## AsTeBr [P6_3mc], keeping the AsSeBr lattice
rev-vdW-DF2 results
calculated smallest direct gap: 0.971 eV

## HfBi2MgO6 [R3]
DD-RSH-CAM results
calculated smallest direct gap: 5.384 eV